Simulation summary

r2SCAN predicts that Ti on Si's site with added H near the interface of nitrided SiO2 on the polar faces of 4H-SiC (3.1 Å into the 4H-SiC from interface 1, the Si face, (0001), of 4H-SiC against nitrided SiO2) (remark: one site in one model; a metastable level in HSE06; its depth differs with its charge; not checked against measurements) has a trap energy ET − EV for the +1/0 transition, with EV of 4H-SiC of 1.06 eV and a trap energy ET − EV for the 0/-1 transition, with EV of 4H-SiC of 0.93 eV.